Compound & Space group & Case & Method & Remark & Result \\
\hline
PVO$_4$ & Cmmm & - & SevenNet-0 (machine-learned potential) & not the ground state & lowest Γ-point phonon frequency excluding acoustic modes (imaginary reported as negative) 112.4 cm⁻¹ \\
In4GaAlAs6 & Cm & - & PET-MAD-S 1.6 (machine-learned potential) & - & lowest Γ-point phonon frequency excluding acoustic modes (imaginary reported as negative) 45.39 cm⁻¹ \\
Sc$_2$CS & P3m1 & - & PET-OMat-S (machine-learned potential) & - & lowest Γ-point phonon frequency excluding acoustic modes (imaginary reported as negative) 102.2 cm⁻¹ \\
CaPb3I8 & - & sheet, +3% biaxial strain in its plane & GGA-PBE & - & lowest Γ-point phonon frequency excluding acoustic modes (imaginary reported as negative) 21.27 cm⁻¹ \\
V6CN5 & P2/m & - & PET-MAD-S 1.6 (machine-learned potential) & - & lowest Γ-point phonon frequency excluding acoustic modes (imaginary reported as negative) -298.2 cm⁻¹ \\
NbTaSi4 & Amm2 & - & SevenNet-l3i5 (machine-learned potential) & - & lowest Γ-point phonon frequency excluding acoustic modes (imaginary reported as negative) 87.53 cm⁻¹ \\
Ti2CO & R-3m & - & MACE-MPA-0 (machine-learned potential) & - & lowest Γ-point phonon frequency excluding acoustic modes (imaginary reported as negative) 184.5 cm⁻¹ \\
B1 TiC & - & under biaxial strain of +1.5% in the (001) plane & GGA-PBE & - & lowest Γ-point phonon frequency excluding acoustic modes (imaginary reported as negative) 475.8 cm⁻¹ \\
Ga5ScN6 & Cm & - & GFN1-xTB (tight binding) & - & lowest Γ-point phonon frequency excluding acoustic modes (imaginary reported as negative) 73.54 cm⁻¹ \\
Rb$_5$Cl$_4$I & P4/mmm & keeping the Cs$_5$Cl$_4$I lattice & GGA-PBE & - & lowest Γ-point phonon frequency excluding acoustic modes (imaginary reported as negative) -27.42 cm⁻¹ \\
ZnMgTe$_2$ & P$\bar{4}$m2 & (001) biaxial strain, ε$_∥$ = +3%, ε$_⊥$ = 0 & GGA-PBEsol & - & lowest Γ-point phonon frequency excluding acoustic modes (imaginary reported as negative) 57.63 cm⁻¹ \\
layered CoLiO2 & - & -1.5% (11-20) biaxial strain, out-of-plane dimension fixed & PET-MAD-S 1.6 (machine-learned potential) & - & lowest Γ-point phonon frequency excluding acoustic modes (imaginary reported as negative) 253.0 cm⁻¹ \\
In$_2$TeN & R$\bar{3}$m & - & SevenNet-0 (machine-learned potential) & - & lowest Γ-point phonon frequency excluding acoustic modes (imaginary reported as negative) -132.8 cm⁻¹ \\
Ca2ZrPbO6 & P4/mmm & - & SevenNet-l3i5 (machine-learned potential) & - & lowest Γ-point phonon frequency excluding acoustic modes (imaginary reported as negative) -225.4 cm⁻¹ \\
Hf$_2$SrBaO$_6$ & Imm2 & - & GGA-PBEsol & - & lowest Γ-point phonon frequency excluding acoustic modes (imaginary reported as negative) 11.55 cm⁻¹; average high-frequency dielectric constant 4.625; long-wavelength refractive index n$_∞$ averaged over polarisation directions 2.151 \\
InN & - & under uniaxial strain of +3% in the [0001] direction & vdW-DF-cx & - & lowest Γ-point phonon frequency excluding acoustic modes (imaginary reported as negative) 79.81 cm⁻¹ \\
ZnSiN2 & P3m1 & +0.75% biaxial strain in the (0001) plane & GGA-PBEsol & - & lowest Γ-point phonon frequency excluding acoustic modes (imaginary reported as negative) 162.9 cm⁻¹ \\
Cs$_3$BrI$_2$ & P4/mmm & - & GGA-PBE & - & lowest Γ-point phonon frequency excluding acoustic modes (imaginary reported as negative) 19.66 cm⁻¹ \\
Hg$_4$SSe$_3$ & Cm & - & Stillinger-Weber (force field) & - & lowest Γ-point phonon frequency excluding acoustic modes (imaginary reported as negative) 47.09 cm⁻¹ \\
TiGePTe2 & - & sheet, +2% biaxial strain in its plane & rev-vdW-DF2 & - & lowest Γ-point phonon frequency excluding acoustic modes (imaginary reported as negative) 31.13 cm⁻¹ \\
PtCo & Pmma & - & MACE-MPA-0 (machine-learned potential) & - & lowest Γ-point phonon frequency excluding acoustic modes (imaginary reported as negative) 75.74 cm⁻¹ \\
fluorite-type CoSi$_2$ & Fm$\bar{3}$m & (001) biaxial strain, ε$_∥$ = +1.6%, ε$_⊥$ = 0 & r²SCAN & - & lowest Γ-point phonon frequency excluding acoustic modes (imaginary reported as negative) 312.4 cm⁻¹ \\
RbO$_4$Cl & F$\bar{4}$3m & - & GGA-PBE & - & lowest Γ-point phonon frequency excluding acoustic modes (imaginary reported as negative) -54.59 cm⁻¹; average high-frequency dielectric constant 2.054 \\
Sn$_2$N$_2$S & P6$_3$/mmc & - & GGA-PBEsol & - & lowest Γ-point phonon frequency excluding acoustic modes (imaginary reported as negative) -35.77 cm⁻¹ \\